compound  space group  method  formation energy per atom [eV per atom]
tetragonal ZrTiGe  I4/mmm  HSE06 hybrid DFT  -0.80
orthorhombic LaAuSi  Pmmm  r2SCAN meta-GGA  -0.92